DFT (PBEsol) predicts that Ca2CoPt3 (R-3m) (remark: not the ground state; without LO-TO splitting) has a highest-frequency Γ mode without LO–TO splitting of 245 1/cm.
DFT (r2SCAN) predicts that Sn8AuAgIr2 (No. 139) (remark: without LO-TO splitting) has a highest-frequency Γ mode without LO–TO splitting of 169 1/cm.